Computed values

Calculations on SbBSeS₃ (P2₁/c) with r2SCAN+rVV10 yield a mean atomic volume of 25.5 A^3/atom.
Calculations on the copper beryllium telluride Cu₃BeTe₄ (I4̄2m) with r2SCAN+rVV10 yield a bulk modulus B0 of 64 GPa.
With r2SCAN+rVV10, we obtain for the manganese aluminum arsenide Mn₃AlAs₃ (C222₁) a heat of formation of -0.43 eV per atom.
Calculations on the barium rhodium selenide Ba₃RhSe₅ (P2₁/c) with DFT-r2SCAN yield a heat of formation of -1.72 eV per atom.